r2SCAN+U gives YCrNbO$_{6}$ in Pmn2$_{1}$ (remark: the magnetic order is undecided) a net magnetization of 0.2 μB per atom. r2SCAN+rVV10 gives BaGeO$_{2}$(SO$_{4}$) in P2$_{1}$ a net magnetization of 0.0 μB per atom. r2SCAN+U predicts that BiW2O7 in P2/c (remark: the magnetic order is undecided) has a net magnetization of 0.1 μB per atom. r²SCAN predicts that Cu$_{2}$TiO$_{4}$ in I4$_{1}$/amd has a net magnetization of 0.0 μB per atom.